First-principles data

Q: What does harmonic transition-state theory on optB88-vdW//rev-vdW-DF2 give for the surface dissociation step CH₃CCC(CH₃)O* + * → CH₃CCCCH₃* + O* on Al/Rh-terminated RhAl(110) (remark: the same calculation in rev-vdW-DF2 missed its lab check on barriers)?
A: The log10 of the forward rate constant in s⁻¹ (200 °C) is 2.5, the log10 of the forward rate constant in s⁻¹ (300 °C) is 4.3, the log10 of the forward rate constant in s⁻¹ (400 °C) is 5.5, the log10 of the backward rate constant in s⁻¹ (300 °C, per site at unit coverages) is 4.6 and the log10 of the reaction probability per collision from the gas (300 °C) is 0.0.

Q: What does optB88-vdW on rev-vdW-DF2 geometries give for an ordered monolayer of the carboxylic acid C13H10O2 (R-COOH → RCOO* + ½ H2, R = biphenyl-4-yl) on bare Ru(0001) (remark: this kind of calculation missed its lab check)?
A: The packing density with the lowest energy per molecule (out of 3.17, 3.97 and 4.54) is 4.54 molecules/nm².

Task: estimate the HSE06-D3(BJ)//r2SCAN+rVV10 with a ωB97M-V cluster correction result for the etch step (*Si)CF3 + HF(g) → *SiF + CHF3(g) (HF breaking the last C-Si back bond; once the site has reacted with 2 F2; C in place of the reacting Si atom) on (2×1) Si(100) with one fluorine atom chemisorbed on each atom of the surface dimers (supercell cross-section 1.18 nm²) (remark: not checked against measurements; may include the relief of strain in an etched pit).
Answer: reaction energy (from the separated reactants to the separated products) -1.54 eV, reaction energy (from the separated reactants to the adsorbed products, before desorption) -1.77 eV and desorption energy of the gaseous product 0.23 eV

Q: What does r2SCAN+rVV10 give for wurtzite GaN with compensating vacancies on 4.17% of the cation sites and compensating vacancies on 4.17% of the N sites (stress-free, Ga46N46 cell)?
A: The volume per cation site is 22.87 Å³, the c/a ratio is 1.630 and the mean internal parameter u is 0.3822.